formula  space group  system  method  remark  result
BeGeP2  I-42d  -  HSE06 with spin-orbit coupling where it matters, at 300 K  -  density-of-states mass of the electrons in HSE06 0.64 mₑ
ordered K0.5Na0.5MgHF2  P4/mmm  -  r²SCAN+rVV10  -  net magnetic moment 0.0 μB per atom
MgZn2O3  Imm2  -  a thermal average over PBEsol's bands (fitted to HSE06's)  -  electrons' conductivity mass on HSE06's bands 0.305 mₑ
AgGaAl  P3m1  spin-orbit: if heavy  r²SCAN with the coupling to phonons  -  Sommerfeld coefficient γ in r2SCAN, with any correction for spin-orbit coupling 2.68 mJ/(mol K²)
In2C3Te3  P-3m1  -  r²SCAN+rVV10  -  volume 25 Å³ per atom
Ag3Ge5P6  I-43m  temperature: 900, bands: hse06, carriers: holes, doping: 19  strained cells' stresses (r²SCAN+rVV10)  -  longitudinal modulus, as AMSET was given it 133 GPa
MgCu9Sn2  P-4m2  -  r²SCAN  -  net magnetic moment 0.0 μB per atom
tantalum oxynitride (TaON)  C2/m  -  r²SCAN  -  density 8.68 g/cm³; energy above competing phases 44 meV/atom; cohesive energy 7.30 eV/atom
TiNi2Zn  Fm-3m  -  r²SCAN  -  net magnetic moment 0.0 μB per atom
TiVO3  R-3  gap: own, wavelength: 589, thickness: 500  r²SCAN+U with independent particles and r²SCAN+U's gap  -  spread of the onset of absorption between polarisations 0.00 eV; absorption coefficient at 589 nm 32.98 per μm; limiting solar efficiency of a film 500 nm thick 23.5 %; electronic permittivity by independent particles 9.43
ZnPt3O7  Pmn21  -  r²SCAN+U  -  formation energy -0.9 eV per atom
UTe7O24  R-3  -  HSE06  -  calculated band gap 3.0 eV
Sr4Be2Al6O3(BO3)8  R32  -  r²SCAN  -  formation energy -3.0 eV per atom
TiV3O8  P1  -  r²SCAN+U  without scattering by spins  lattice thermal conductivity along a at 300 K by the Boltzmann equation in r2SCAN+U 8.15 W/(m K); lattice thermal conductivity along b at 300 K by the Boltzmann equation in r2SCAN+U 6.74 W/(m K); lattice thermal conductivity along c at 300 K by the Boltzmann equation in r2SCAN+U 6.26 W/(m K); lattice thermal conductivity in its best direction at 300 K by the Boltzmann equation in r2SCAN+U 8.21 W/(m K); mean lattice thermal conductivity with one isotope of each element at 300 K by the Boltzmann equation in r2SCAN+U 7.07 W/(m K)
Hf4TeS  P63/mmc  -  r²SCAN  -  volume 21 Å³ per atom
Li3Ba2NbN4  C2/c  -  HSE06  -  static dielectric constant 19